Computed values

formula	space group	case	method	remark	result
InGaZnO4	P2/m	F dopant on an O site adjacent to F in an interstitial position (F_{O}–F_{i}), Ga and Zn ordered in rows, charge +2, spin 1, on the O site with 2 Ga and 2 Zn at a mean 1.99 Å, about C1 symmetry, nucleus: In with 6 O at 2.15 to 2.24 Å, 3.08 Å from the atom with the most spin	DD-PBE0 on HSE06 geometries	the defect's images may have set the spin's place	quadrupolar coupling constant C_Q of ¹¹⁵In 188 MHz; Voronoi spin population of the atom -0.003 electrons
ring-opening step cyclo[CCCHCHCHCH]* -> CCHCHCHCHC* on the Mo(110) surface	-	-	harmonic transition-state theory on rev-vdW-DF2	this method missed its lab check on barriers	200 °C forward rate constant, log10(k/s⁻¹) 4.4; 300 °C forward rate constant, log10(k/s⁻¹) 5.8; 400 °C forward rate constant, log10(k/s⁻¹) 6.8; log10 k_r (s⁻¹) for the reverse reaction at 300 °C 1.0